DFT results

We ran LDA on Hf0.5Zr0.5O2:Al,Ti (P21/c monoclinic), Al on 6.25% and Ti on 3.12% of cation sites, compensating vacancies on 1.56% of O sites (stress-free, one quasi-random Zr15Hf14Al2TiO63 cell) and found that its tr(ε^S)/3 (static, relative) is 18.7, its smallest principal static relative permittivity, strain-clamped is 15.4, its middle principal static relative permittivity at fixed strain is 19.3 and its maximum principal static dielectric constant, strain-clamped is 21.4.

When a perovskite-type BaTiO3/BaSnO3 superlattice with (001) interfaces (2 and 2 cation planes in turn, stress-free, space group Amm2, pseudocubic axes a ≤ b, single domain at 0 K and fixed strain) is calculated with LDA (remark: the same calculation in r2SCAN+rVV10 missed its lab check; its symmetry isn't settled), the orientationally averaged static dielectric constant is 27.9, the static dielectric constant along the stacking direction is 30.5, the zero-frequency relative permittivity along a is 26.5, the static permittivity ε_b is 26.5 and the static relative permittivity along the c axis is 30.5.